Calculated properties

(1 1 0) ordered Zr0.5Ti0.5Si2 surface [F222], 6.4 Å film by GGA-PBE => average nearest-neighbor distance ⟨d_NN⟩ 2.507 Å, height difference between the highest and lowest nuclei in the film 5.717 Å, shortest interatomic contact 2.431 Å